vdW-DF-C09 run on La4YCu5 in P4/mmm, lanthanum-site potassium (14-fold site), 12.5% K doping finished: near-Fermi-level density of states (DOS, window half-width ≈ 0.4 eV) = 0.949 states/eV per atom
HSE06 run on distrontium cuprate in Immm, strontium-site cadmium, 1 of 10 replaced finished: near-Fermi-level density of states (DOS, window half-width ≈ 0.4 eV) = 0.097 states/eV per atom
r²SCAN+D3(BJ)-ATM run on ZrTi3C2 in P-3m1, neutral Zr-on-Ti antisite, 36-atom cell finished: near-Fermi-level density of states (DOS, window half-width ≈ 0.4 eV) = 0.763 states/eV per atom
HSE06 run on Hf2WAl3 in R-3m, aluminum-site silicon, 1 of 12 replaced finished: near-Fermi-level density of states (DOS, window half-width ≈ 0.4 eV) = 0.422 states/eV per atom